Calculated properties

The (321) surface of Rb3Sn4 (space group I-43m) was studied in DFT-r2SCAN (remark: perhaps lowered by a distortion), where its surface formation energy equals 0.01 J/m2.
HfSr16Ge7O32 (space group P1) (spin polarization neglected) was studied in r2SCANh, where its formation enthalpy equals -2.81 eV/atom.
Mo5Ta (space group Cmmm) was studied in DFT-r2SCAN, where its D_calc equals 11.45 g/cm³, its decomposition energy (negative if stable) equals 7 meV/atom, its cohesive energy E_c equals 6.11 eV/atom and its electronic DOS g(E_F) equals 0.47 per eV per atom.
SnPbTe2 (space group P4/mmm) was studied in r2SCAN+rVV10, where its cell volume per atom equals 33.0 Å³/atom.
zinc-blende InP (space group F-43m) (face: (3 2 0)) was studied in a learned potential, on slabs that it relaxed and DFT didn't, where its weighted surface energy ⟨γ⟩ from the Wulff construction (slabs optimised with an ML potential, not with DFT) equals 0.89 J/m2, its area fraction of the dominant facet family in the Wulff shape (MLIP-relaxed slabs, no DFT relaxation) equals 94 %, its flatness of the equilibrium crystal shape from slabs relaxed with a machine-learning potential rather than DFT equals 1, its equilibrium crystal shape (ECS) elongation from MLFF-relaxed slabs without DFT relaxation equals 1, its equilibrium morphology sphericity (slabs optimised by ML potential, not by DFT) equals 0.92 and its relative area of the {320} form in the equilibrium morphology (slabs optimised with a machine-learning force field, not by DFT) equals 0.00 %.
Within DFT-HSE06, Be2MgTe3 (space group Cmc2_1) is found to have a computed minimum vertical gap between the valence and conduction bands of 3.36 eV.
Within optB86b-vdW, Ga2MgSiN4 (space group I-42m) is found to have a formation enthalpy of -0.93 eV/atom.
The (101) surface plane of Ga12NiPr2 (space group P4/nbm) (spin polarization neglected) was studied in DFT-r2SCAN, where its surface formation energy equals 0.91 J/m2.
Within a calculation of effective masses (r2SCAN on HSE06's structure, without spin-orbit coupling), IrSbS (space group Pca21) is found to have a ⟨m_h*⟩ of 0.70 m₀, a hole effective mass in the lightest direction of 0.64 m₀, a m_h* along the heaviest direction of 0.86 m₀, a hole density-of-states effective mass of 1.83 m₀, a separation ΔE between the top valence band and the next lower band at the hole band edge of 0.27 eV and a smallest energy separation to the next band among states near the valence band maximum of 0.00 eV.
Within DFT-r2SCAN, N_i in PtTiSi (space group Pnma) is found to have a binding energy of a single interstitial N atom of -0.51 eV, a relaxation volume Ω_rel of an interstitial nitrogen atom of 9.0 Å3 and a change in total magnetic moment of the cell on adding one N atom of 0.00 μ_B.
Within DFT-r2SCAN, GaV8C4 (space group P-3m1) is found to have a bulk modulus B_0 of 219 GPa.
Within DFT-r2SCAN, Fe6CoAl (space group P4/mmm) is found to have a cell volume per atom of 11.8 Å³/atom.
Ag3Zn4F12 (space group Im-3) was studied in r2SCAN+rVV10, where its modulus of elasticity in shear equals 31 GPa and its Young's modulus of elasticity equals 84 GPa.
Within r2SCAN+rVV10, ZnMgGe (space group Pnma) is found to have a D_calc of 5.15 g/cm³, a decomposition energy (negative if stable) of 29 meV/atom, a cohesive energy E_c of 2.66 eV/atom and an electronic DOS g(E_F) of 0.18 per eV per atom.
Within DFT-r2SCAN, Nb24Hf8C31F (space group Pm-3m) (spin polarization neglected) is found to have a cell volume per atom of 11.6 Å³/atom.
Within DFT-r2SCAN, the (0001) surface plane of SnIn2ZnO6 (space group R3) (remark: may be polar) is found to have a surface formation energy of 1.18 J/m2.
Within DFT-r2SCAN, CdSrK2Sb2 (space group Pmc2_1) is found to have a formation enthalpy of -0.79 eV/atom.
Within DFT-r2SCAN, Ni5ZrO10B2 (space group Pmc2_1) (remark: the magnetic order is undecided) is found to have a net magnetic moment μ of 0.11 μB/atom.
Within r2SCAN+U+rVV10, CrOCl (space group Pmmn) is found to have a D_calc of 3.62 g/cm³ and a decomposition energy (negative if stable) of 24 meV/atom. Experiment gives it a density of 3.5 g/cm³.
Within DFT-PBEsol, the (201) surface plane of Ta2SrKO6 (space group P4/mmm) is found to have a surface formation energy of 1.20 J/m2.
RhLa3O6 (space group R-3) was studied in DFT-HSE06, where its computed minimum vertical gap between the valence and conduction bands equals 3.32 eV and its computed band-gap energy (incl. SOC) equals 3.25 eV.
Al31Ge16SbTe16 (space group P2) was studied in HSEsol, where its computed bandgap equals 0.84 eV.
Within DFT-r2SCAN, the (110) surface of MnRuSn4 (space group I422) (remark: on the second side of (110), C next to Ru, H to Mn and Ru) is found to have an energy of dissociatively adsorbed CH4 with adjacent fragments, using the r²SCAN functional of 0.89 eV.
WHg2O4 (space group C2/c) was studied in DFT-r2SCAN, where its r2SCAN high-frequency relative permittivity equals 5.66.
Within HSE06+TS (on r2SCAN+rVV10's structures), Nb5Se2 (space group I4/mmm) (scheme: MBD-FI, parts: layers) is found to have an exfoliation energy per unit area (HSE06+TS-vdW) of 82.37 meV/Å².
NiPt2Ge (space group Fmmm) was studied in DFT-r2SCAN, where its D_calc equals 15.61 g/cm³, its decomposition energy (negative if stable) equals 16 meV/atom, its cohesive energy E_c equals 5.29 eV/atom and its electronic DOS g(E_F) equals 0.25 per eV per atom.
Zn2MnTa2O8 (space group C2/c) was studied in DFT-r2SCAN, where its bulk modulus B_0 equals 145 GPa.
Within HSEsol, BiAl32Sb15P16 (space group I-4) is found to have a cell volume per atom of 24.1 Å³/atom.
Within r2SCANh, SnZr7O8Se8 (space group R3) is found to have a computed bandgap of 1.71 eV.
Within DFT-r2SCAN, the (100) surface plane of AuSi (space group Cmcm) is found to have a work function Φ of 4.61 eV.
Within DFT-r2SCAN, ZnSiAsP (space group I2_12_12_1) is found to have a formation enthalpy of -0.33 eV/atom.
Cs4OBr2 (space group I4/mmm) was studied in DFT-r2SCAN, where its modulus of elasticity in shear equals 5 GPa and its Young's modulus of elasticity equals 13 GPa.